Simulation summary

- AuAg [No. 6], +2.25% shear strain between [010] and [001]: GGA-PBE calculated band gap 0.00 eV